Simulation summary

evGW0@r²SCAN gives B5P2AsBi2 (C2) a calculated band gap of 1.5 eV. r2SCAN meta-GGA predicts that orthorhombic BaSeBr (Immm, no. 71) (-4.5% uniaxial strain along [010]) (remark: without LO-TO splitting) has a top optical phonon of 271 cm⁻¹. DFT (PBEsol) predicts that rhombohedral H$_4$SnNI$_3$ (R3, no. 146) has a bulk modulus of 14 GPa. DFT (PBEsol) gives MgRh2Zn (Fm-3m) a density of states within about 0.2 eV of the Fermi level of 0.772 states/eV per atom, a mean Fermi velocity of 4.818 10⁵ m/s, a Drude plasma energy (mean over directions) of 6.740 eV and a resistivity times mean free path, ρλ (mean over directions) of 7.486 10⁻¹⁶ Ω m².